Calculated properties

* pseudomorphic Mo on clean Ti-terminated TiN(111): r2SCAN+rVV10 lower principal misfit strain (positive if stretched) (against its own bcc (110)) -5.0 %, higher principal misfit strain (positive if stretched) (against its own bcc (110)) 16.4 %, biaxial misfit strain (positive if stretched) (against fcc (111) at the same volume per atom) 6.7 %
* epitaxial Zn strained to the in-plane lattice of Nb(110): r2SCAN+rVV10 lower principal misfit strain (positive if stretched) (against its own hcp (0001)) 3.7 %, higher principal misfit strain (positive if stretched) (against its own hcp (0001)) 27.0 %, biaxial misfit strain (positive if stretched) (against bcc (110) at the same volume per atom) 7.9 %
* epitaxial Fe strained to the in-plane lattice of Ir(111): r2SCAN+rVV10 lower principal misfit strain (positive if stretched) (against its own bcc (110)) -5.0 %, higher principal misfit strain (positive if stretched) (against its own bcc (110)) 16.3 %, biaxial misfit strain (positive if stretched) (against fcc (111) at the same volume per atom) 6.6 %
* epitaxial Re strained to the in-plane lattice of Nb(110): r2SCAN+rVV10 lower principal misfit strain (positive if stretched) (against its own hcp (0001)) -2.3 %, higher principal misfit strain (positive if stretched) (against its own hcp (0001)) 19.7 %, biaxial misfit strain (positive if stretched) (against bcc (110) at the same volume per atom) 7.0 %
* epitaxial Fe strained to the in-plane lattice of Rh(111): r2SCAN+rVV10 lower principal misfit strain (positive if stretched) (against its own bcc (110)) -6.2 %, higher principal misfit strain (positive if stretched) (against its own bcc (110)) 14.9 %, biaxial misfit strain (positive if stretched) (against fcc (111) at the same volume per atom) 5.3 %